Relaxed structures from a DFT study of a free-standing (011) film of 8 cation layers cut from monoclinic (P21/c) HfO2; with 5 H2O taken up on each face per 37 Å² cell

They can include metastable forms, forms that only their symmetry keeps from distorting, and reference structures, such as a clean host or a free molecule. Many lattices were held, and may come from another functional. Learned potentials proposed many of the starting structures, and made any amorphous part.

A film (20 H, 16 Hf and 42 O atoms), relaxed in r2SCAN+rVV10:
78
Lattice="5.0868 0 0 0.8486 7.3276 0 0 0 35.6" pbc="T T F"
H 2.189 2.675 6.993
O 2.774 2.407 7.707
H 3.937 0.823 7.998
H 2.188 1.982 8.395
O 4.394 0.151 8.531
H 0.144 0.593 8.856
H 3.19 3.742 8.937
H 0.86 5.68 9.09
H 2.052 0.223 9.232
O 1.547 0.986 9.541
O 0.85 4.801 9.5
H 4.938 4.586 9.59
O 3.501 4.138 9.772
H 3.854 0.034 10.213
H 4.943 2.941 10.563
O 3.493 0.063 11.12
O 0.56 2.859 11.233
Hf 2.179 4.425 11.33
O 1.643 6.391 11.573
Hf 1.707 0.971 11.661
O 2.868 2.603 12.168
O 3.882 4.917 12.336
Hf 5.1 6.461 12.877
O 0.185 1.113 13.168
Hf 4.57 3.112 13.238
O 1.074 4.536 13.306
O 2.555 0.187 13.454
O 3.425 3.642 14.788
O 5.706 6.498 14.918
Hf 1.336 0.656 15.019
O 0.659 2.684 15.117
Hf 1.717 4.617 15.347
O 2.924 6.178 15.873
O 3.024 1.217 16.029
Hf 4.198 2.772 16.592
O 5.252 4.712 16.829
Hf 4.621 6.74 16.873
O 0.253 0.88 16.98
O 2.481 3.753 17.151
O 3.454 7.26 18.445
O 4.833 2.806 18.616
Hf 1.314 4.274 18.723
O 5.769 6.302 18.768
Hf 0.888 0.914 19.004
O 2.062 2.469 19.567
O 3.012 4.835 19.722
Hf 4.218 6.397 20.249
O 4.427 1.002 20.48
Hf 3.751 3.03 20.577
O 5.316 4.515 20.678
O 1.662 0.044 20.808
O 2.531 3.5 22.142
O 4.861 6.478 22.29
Hf 0.517 0.575 22.357
O 4.901 2.574 22.428
Hf 0.835 4.554 22.719
O 2.054 6.098 23.258
O 2.219 1.083 23.426
Hf 3.379 2.716 23.934
O 4.293 4.623 24.023
Hf 3.756 6.589 24.266
O 4.527 0.827 24.362
O 1.593 3.624 24.475
H 0.145 0.744 25.032
H 1.231 3.653 25.381
O 2.432 6.878 25.822
H 0.995 6.429 26.005
O 3.535 2.698 26.054
O 5.083 6.213 26.096
H 3.03 3.462 26.362
H 5.074 5.334 26.505
H 4.936 3.096 26.736
H 2.74 7.274 26.657
O 0.685 3.539 27.06
H 2.887 1.708 27.201
H 1.142 2.87 27.595
O 2.297 1.288 27.889
H 2.878 1.023 28.607

A film (20 H, 16 Hf and 42 O atoms), relaxed in r2SCAN+rVV10:
78
Lattice="5.0868 0 0 0.8486 7.3276 0 0 0 35.6" pbc="T T F"
H 2.19 2.666 6.997
O 2.771 2.406 7.716
H 3.925 0.822 8.011
H 2.182 1.986 8.404
O 4.384 0.153 8.546
H 0.132 0.598 8.871
H 3.175 3.751 8.95
H 0.841 5.69 9.101
H 2.036 0.233 9.248
O 0.834 4.812 9.513
O 1.533 0.999 9.553
H 4.922 4.595 9.603
O 3.484 4.146 9.785
H 3.839 0.046 10.226
H 4.926 2.954 10.576
O 3.478 0.08 11.134
O 0.543 2.873 11.246
Hf 2.162 4.439 11.342
O 1.626 6.407 11.585
Hf 1.691 0.985 11.673
O 2.85 2.618 12.184
O 3.866 4.932 12.346
Hf 5.084 6.476 12.89
O 0.169 1.129 13.181
Hf 4.553 3.128 13.251
O 1.058 4.553 13.318
O 2.538 0.201 13.466
O 3.41 3.664 14.801
O 5.69 6.516 14.931
Hf 1.32 0.675 15.031
O 0.643 2.703 15.129
Hf 1.701 4.636 15.359
O 2.906 6.198 15.889
O 3.009 1.237 16.038
Hf 4.182 2.793 16.606
O 5.236 4.733 16.842
Hf 4.605 6.76 16.885
O 0.237 0.901 16.993
O 2.465 3.773 17.164
O 3.439 7.286 18.457
O 4.819 2.829 18.628
Hf 1.298 4.297 18.736
O 5.754 6.326 18.782
Hf 0.873 0.938 19.016
O 2.048 2.494 19.581
O 2.996 4.859 19.738
Hf 4.202 6.421 20.262
O 4.413 1.029 20.493
Hf 3.734 3.053 20.594
O 5.302 4.535 20.692
O 1.648 0.073 20.819
O 2.525 3.517 22.164
O 4.842 6.504 22.296
Hf 0.499 0.601 22.368
O 4.894 2.595 22.451
Hf 0.826 4.571 22.729
O 2.035 6.121 23.254
O 2.201 1.113 23.449
Hf 3.383 2.737 23.963
O 4.295 4.653 24.018
Hf 3.723 6.602 24.265
O 4.51 0.822 24.375
O 1.612 3.672 24.509
H 0.135 0.68 25.036
H 1.265 3.656 25.42
O 2.346 6.92 25.806
H 0.825 6.261 26.046
O 3.632 2.742 26.071
O 4.922 6.162 26.164
H 3.153 3.497 26.436
H 2.682 7.177 26.674
H 5.126 3.008 26.825
H 4.697 6.796 26.879
H 3.364 1.618 27.096
O 0.949 3.165 27.18
H 1.334 2.286 27.283
O 3.119 0.86 27.732
H 3.435 1.114 28.603

A film (20 H, 16 Hf and 42 O atoms), relaxed in r2SCAN+rVV10:
78
Lattice="5.0868 0 0 0.8486 7.3276 0 0 0 36.1" pbc="T T F"
H 2.102 6.734 6.989
O 2.204 6.429 7.892
H 2.352 7.255 8.485
O 4.199 2.213 8.842
H 3.09 5.167 8.82
H 1.145 5.435 8.793
H 3.873 3.136 8.857
H 3.389 1.701 9.047
H 0.894 1.605 9.088
O 1.643 1.093 9.438
O 0.855 4.767 9.453
H 4.923 4.784 9.532
O 3.441 4.701 9.6
H 4.446 6.877 10.196
H 5.039 2.749 10.405
O 3.513 0.081 10.993
O 0.559 2.883 11.167
Hf 2.162 4.474 11.239
Hf 1.707 1.004 11.538
O 1.645 6.431 11.515
O 2.936 2.644 11.934
O 3.867 4.964 12.284
Hf 5.097 6.499 12.799
O 0.199 1.14 13.065
Hf 4.567 3.133 13.12
O 1.077 4.545 13.202
O 2.6 0.304 13.355
O 3.395 3.601 14.673
O 5.718 6.52 14.821
Hf 1.345 0.68 14.915
O 0.656 2.701 15.024
Hf 1.723 4.629 15.245
O 2.955 6.186 15.716
O 3.004 1.231 15.978
Hf 4.2 2.78 16.491
O 5.259 4.722 16.722
Hf 4.619 6.747 16.778
O 0.251 0.879 16.882
O 2.504 3.803 17.054
O 3.434 7.226 18.344
O 4.839 2.812 18.513
Hf 1.316 4.275 18.623
O 5.764 6.3 18.679
Hf 0.888 0.915 18.905
O 2.078 2.465 19.44
O 2.995 4.832 19.662
Hf 4.213 6.389 20.155
O 4.431 1.004 20.379
Hf 3.743 3.021 20.491
O 5.314 4.491 20.585
O 1.676 0.072 20.714
O 2.532 3.46 22.059
O 4.857 6.473 22.176
Hf 0.51 0.559 22.261
O 4.902 2.549 22.363
Hf 0.842 4.527 22.611
O 2.054 6.072 23.124
O 2.187 1.076 23.385
Hf 3.398 2.683 23.873
O 4.3 4.616 23.875
Hf 3.728 6.552 24.164
O 4.502 0.743 24.263
O 1.633 3.652 24.453
H 0.122 0.635 24.932
H 1.005 3.394 25.14
O 2.386 6.846 25.703
O 4.041 2.785 25.861
H 0.854 6.092 25.854
O 4.961 6.062 26.045
H 3.994 3.683 26.21
H 2.589 7.04 26.628
H 4.865 6.818 26.684
H 4.004 1.701 26.955
O 4.012 0.922 27.615
H 3.147 0.922 28.061
H 0.491 0.645 28.278
O 1.41 0.36 28.506
H 2.151 6.951 29.111
